Simulation summary

Calculations on TiAs (Fm-3m) with r2SCAN meta-GGA yield a density of 5.87 g/cc, an E_coh of 4.74 eV/atom and a D(EF) of 0.623 per eV per atom. With r2SCAN+rVV10, we obtain for MgGa2SiAs4 (I-42m, no. 121) a density of 4.46 g/cc, a formation energy ΔEcp relative to the most competing phases of 15 meV/atom and an E_coh of 3.53 eV/atom. Calculations on Th5SbTe4 (P4/mmm, no. 123) with r2SCAN+rVV10 yield a density of 10.47 g/cc, a formation energy ΔEcp relative to the most competing phases of 13 meV/atom, an E_coh of 5.68 eV/atom and a D(EF) of 0.49 per eV per atom. Calculations on Ni4Au2Si7 (C2/m, no. 12) with r2SCAN+rVV10 yield a density of 7.71 g/cc, a formation energy ΔEcp relative to the most competing phases of -1 meV/atom, an E_coh of 5.03 eV/atom and a D(EF) of 0.14 per eV per atom. Calculations on Mg2SnGeP4 (I-4) with r2SCAN meta-GGA yield a density of 3.22 g/cc, a formation energy ΔEcp relative to the most competing phases of 7 meV/atom and an E_coh of 3.42 eV/atom. Calculations on YScO2 (R-3m, no. 166) with GGA-PBEsol yield a density of 4.21 g/cc, a formation energy ΔEcp relative to the most competing phases of 67 meV/atom and a D(EF) of 0.16 per eV per atom. Calculations on MgMo2O7 (magnesium dimolybdate) (P21/c, no. 14) with r2SCAN+U yield a density of 3.44 g/cc and a formation energy ΔEcp relative to the most competing phases of 8 meV/atom. Calculations on Sc3InS (Pnma, no. 62) with r2SCAN+rVV10 yield a density of 4.35 g/cc, a formation energy ΔEcp relative to the most competing phases of 83 meV/atom, an E_coh of 4.75 eV/atom and a D(EF) of 0.73 per eV per atom. With r2SCAN+rVV10, we obtain for SrCd11Zn4Se16 (I-42m, no. 121) a density of 5.40 g/cc, a formation energy ΔEcp relative to the most competing phases of 46 meV/atom and an E_coh of 2.89 eV/atom. With r2SCAN+rVV10, we obtain for perovskite KTO a density of 7.05 g/cc, a formation energy ΔEcp relative to the most competing phases of -95 meV/atom and an E_coh of 6.52 eV/atom. Experiment gives it a density of 7.012 g/cm³ (cubic perovskite). With r2SCAN+rVV10, we obtain for LiBeN (P21/c) a density of 1.99 g/cc, a formation energy ΔEcp relative to the most competing phases of 6 meV/atom and an E_coh of 4.46 eV/atom. With r2SCAN+rVV10, we obtain for SrTeO4 (P21/c) a density of 5.14 g/cc and an E_coh of 4.66 eV/atom. Calculations on Ag4HgGe2S7 (Cc, no. 9) with r2SCAN meta-GGA yield a density of 5.24 g/cc, a formation energy ΔEcp relative to the most competing phases of 3 meV/atom and an E_coh of 3.17 eV/atom. When it is measured, the density is 5.321 g/cm³ (monoclinic, X-ray density). With r2SCAN meta-GGA, we obtain for SrCrO4 (P21/c) a density of 3.94 g/cc, a formation energy ΔEcp relative to the most competing phases of -164 meV/atom and an E_coh of 5.33 eV/atom. In the lab, it shows a density of 3.895 g/cm³ (monoclinic, 288 K). Calculations on Mg2Si (magnesium silicide) (Fm-3m, no. 225) (without spin polarization) with r2SCAN meta-GGA yield a density of 2.00 g/cc and an E_coh of 2.90 eV/atom. Measurements on Mg2Si (Fm-3m) find a density of 1.94 g/cm³ (300 K). Calculations on ThSnSe (P4/nmm) with r2SCAN+rVV10 yield a density of 9.03 g/cc, a formation energy ΔEcp relative to the most competing phases of -98 meV/atom, an E_coh of 5.61 eV/atom and a D(EF) of 0.22 per eV per atom. Calculations on LiHoW2O8 (C2/c, no. 15) with r2SCAN meta-GGA yield a density of 7.96 g/cc and a formation energy ΔEcp relative to the most competing phases of -20 meV/atom. With r2SCAN meta-GGA, we obtain for Ni2CuIn (Fm-3m) a density of 9.50 g/cc, a formation energy ΔEcp relative to the most competing phases of 67 meV/atom, an E_coh of 3.94 eV/atom and a D(EF) of 0.60 per eV per atom. Calculations on Ti5Rh6Ge (P2/m) with revTPSS yield a density of 8.99 g/cc and a D(EF) of 0.71 per eV per atom. With GGA-PBEsol, we obtain for CuAl2-type dichromium boride a density of 6.96 g/cc, a formation energy ΔEcp relative to the most competing phases of -6 meV/atom and a D(EF) of 0.85 per eV per atom. As measured, it has a density of 6.53 g/cm³ (CuAl2 type, theoretical (X-ray) density). Calculations on IrBe4Al (F-43m, no. 216) with r2SCAN meta-GGA yield a density of 7.50 g/cc and an E_coh of 4.95 eV/atom. Calculations on monazite-type praseodymium orthovanadate with r2SCAN+rVV10 yield a density of 5.26 g/cc and a formation energy ΔEcp relative to the most competing phases of 9 meV/atom. Experimentally, PrVO4 (I41/amd) has a density of 4820 kg/m³. With r2SCAN meta-GGA, we obtain for LiWCl6 (R3, no. 146) a density of 3.35 g/cc, a formation energy ΔEcp relative to the most competing phases of 0 meV/atom and an E_coh of 3.47 eV/atom. Calculations on PdCuZn3 (Pnma, no. 62) with r2SCAN meta-GGA yield a density of 9.09 g/cc, a formation energy ΔEcp relative to the most competing phases of 15 meV/atom, an E_coh of 2.78 eV/atom and a D(EF) of 0.26 per eV per atom.